{"compound": "Y6ScInN8", "space_group": "P2/m", "system": "Si_N (site 3 of 4), sublattice concentration 1/16", "method": "r2SCAN", "substitutional energy [eV]": 5.3}
{"compound": "ScInGaN3", "space_group": "P-3m1", "system": "Ti_Sc, sublattice concentration 1/8", "method": "r2SCAN", "substitutional energy [eV]": 1.5}
{"compound": "Li4OsH6", "space_group": "R-3c", "system": "Co_Os, sublattice concentration 1/4", "method": "r2SCAN", "substitutional energy [eV]": 1.3}
{"compound": "CdHg3Se3Te", "space_group": "R3m", "system": "Zn_Hg, sublattice concentration 1/12", "method": "r2SCAN", "substitutional energy [eV]": -1.0}
{"compound": "Sr5Bi3", "space_group": "P6_3/mcm", "system": "K_Sr (14-fold site), sublattice concentration 1/20", "method": "PBEsol", "substitutional energy [eV]": 0.7}
{"compound": "stannite copper zinc germanium sulfide", "system": "Ir_Cu, sublattice concentration 1/8", "method": "AM05", "remark": "doubtful: it includes the strain energy of another functional's geometry", "substitutional energy [eV]": 2.6}
{"compound": "Pt4AuSn", "space_group": "P21/m", "system": "Ag substituting for Pt (next to 1 Au, 10 Pt and 1 Sn), 1 in 16", "method": "HSE06", "substitutional energy [eV]": 0.0}
{"compound": "CdS", "space_group": "R3m", "system": "Se substituting for S (site 3 of 3), 1 in 12", "method": "LDA", "remark": "doubtful: it includes the strain energy of another functional's geometry", "substitutional energy [eV]": 0.3}
{"compound": "HfTa2Nb2C5", "space_group": "R-3m", "system": "Ti substituting for Ta, 1 in 8", "method": "r2SCAN", "substitutional energy [eV]": -0.9}
{"compound": "Hf2Ge", "space_group": "P-62m", "system": "Ti_Hf (11-fold site), sublattice concentration 1/18", "method": "OFR2", "remark": "doubtful: it includes the strain energy of another functional's geometry", "substitutional energy [eV]": 0.4}
{"compound": "rock salt zirconium carbide", "system": "Nb_Zr, sublattice concentration 1/16", "method": "PET-OMat-S (machine-learned potential)", "substitutional energy [eV]": 0.5}
{"compound": "Pd3Te8", "space_group": "R-3", "system": "Sn_Pd, sublattice concentration 1/9", "method": "WC", "remark": "doubtful: it includes the strain energy of another functional's geometry", "substitutional energy [eV]": 1.0}
{"compound": "HfNi3Zn2", "space_group": "P-3m1", "system": "In substituting for Zn (next to 3 Hf, 8 Ni and 3 Zn), 1 in 12", "method": "r2SCAN", "remark": "doubtful", "substitutional energy [eV]": 0.3}
{"compound": "InGa4As2Sb3", "space_group": "R3m", "system": "P_Sb (site 3 of 3), sublattice concentration 1/9", "method": "PET-MAD-S 1.6 (machine-learned potential)", "substitutional energy [eV]": -0.3}
{"compound": "Ta3Mo5", "space_group": "I4mm", "system": "Ti_Ta (next to 8 Mo and 6 Ta), sublattice concentration 1/12", "method": "optPBE-vdW", "remark": "doubtful: it includes the strain energy of another functional's geometry", "substitutional energy [eV]": 0.1}
{"compound": "lead diselenide", "space_group": "I4/mcm", "system": "Bi_Se, sublattice concentration 1/16", "method": "OFR2", "remark": "doubtful: it includes the strain energy of another functional's geometry", "substitutional energy [eV]": 1.1}